amorphous In-Ga-Zn-O (In:Ga:Zn = 2:1:3), interstitial H (charge 0; as H on metal; nearest metals Zn at 1.6 Å, Zn at 1.7 Å, Zn at 1.9 Å, Zn at 3.2 Å and Zn at 3.2 Å) | HSE06 on r2SCAN geometries (remark: not checked against measurements; a learned potential made the glass; the structure isn't a minimum in HSE06; this form is never the stable one in HSE06) | standard deviation of the full EPR spectrum due to In, Ga and H hyperfine splittings: 14.9 mT | rms width of the whole ESR spectrum from In, Ga and H hyperfine coupling with the dominant nucleus omitted: 10.9 mT | spin-density participation ratio normalised to a cell of about 160 atoms: 0.055
non-crystalline SiO₂ with 4.1 surface OH groups per square nanometer, RuO4 adsorbed on a full inhibitor layer of octylphosphonic acid (bound by OctPO3H2 + OH* → PC8H18O3* + H2O; 4.1 per nm²), 1.45 nm² cell | rev-vdW-DF2//r2SCAN+rVV10 (remark: not checked against measurements; one patch of a glass that a learned potential made; the slab has a lower form) | adsorption energy for molecular (undissociated) adsorption, negative if favorable: -0.51 eV